- isolated slab with 5 metal-atom layers built from bulk P21/c ZrO₂ in the (1̄11) orientation, adsorbate density 3 H₂O/44 Å² on each face: LDA on r2SCAN+rVV10 geometries (remark: not checked against measurements; sensitive to the arrangement of H) absolute vacuum-level difference between the two surfaces 0.00 eV
- free-standing HfO₂ slab (parent phase: polar orthorhombic Pca21, orientation: (110), cation layers: 8), top and bottom surfaces each with 3 NH replacing oxygen per 36 Å² cell, polar direction c: PBEsol on r2SCAN+rVV10 geometries (remark: not checked against measurements; sensitive to the arrangement of H) absolute vacuum-level difference between the two surfaces 0.01 eV
- a free-standing (001) film of 6 cation layers cut from monoclinic (P21/c) Hf0.5Zr0.5O2, Hf and Zr in alternate planes, with 2 NH3 taken up on each face per 27 Å² cell: r2SCAN on r2SCAN+rVV10 geometries (remark: not checked against measurements; sensitive to the arrangement of H) absolute vacuum-level difference between the two surfaces 0.18 eV